Simulation summary

* quartz (silica) (space group P3221, no. 154), potassium-germanium pair (K_i–Ge_Si), charge 0, spin 1/2, about C1 symmetry, nucleus: K with 8 O at 2.43 to 2.88 Å, part of the defect, 3.09 Å from the atom with the most spin: r²SCAN on HSE06 geometries (remark: this charge is never the stable one; the isotropic part lacks core polarization) Fermi contact hyperfine coupling of ³⁹K 1.04 MHz, b for ³⁹K (A∥ = a + 2b) 0.09 MHz